Calculated properties

Task: estimate the r2SCAN+rVV10 on r2SCAN geometries result for cleavage fracture on a (10-10) plane decorated with C_N substitutional defects in hexagonal TaN (P-6m2) (WC-type, C at 2.95 atoms/nm² (1 per 4 primitive cells of the plane), neutral cell, cleavage between planes 1.70 Å apart, N outermost on one fracture face and Ta on the other) (remark: not checked against measurements; r2SCAN probably overstates the clean faces' magnetism; the clean faces are a reconstruction, which may need heat to form).
Answer: relaxed ΔW_sep per C atom (bulk-to-surface E_seg, negative if embrittling) 0.16 eV, relative change in relaxed work of separation with respect to the pure crystal 1.6 % and Griffith work of fracture after relaxation (both fracture surfaces together) 5.01 J/m²